r2SCAN+D3(BJ)+SOC predicts that ZrV2N3 in I4/mmm, #139 has a D(E) averaged from about 0.2 eV below to about 0.2 eV above EF of 0.617 states/eV per atom.

mBJ predicts that LuAl3O6 in R3, #146 ((11-20) biaxial strain, ε = +2.25%) has a calculated band gap of 6.36 eV.

DFT-PBE predicts that ordered Na0.5Li0.5S in P3m1, #156 ((0001) biaxial strain, ε = +1.5%) has a mh* (harmonic average over directions) of 1.466 m_0, a strain energy of 2.120 meV atom⁻¹ and a mean in-plane stress σ∥ (positive = tensile) of 1.117 GPa.

rev-vdW-DF2 gives ZnC12 in P6/mmm, #191 (in the LiC12 lattice) a D(E) averaged from about 0.4 eV below to about 0.4 eV above EF of 0.164 states/eV per atom.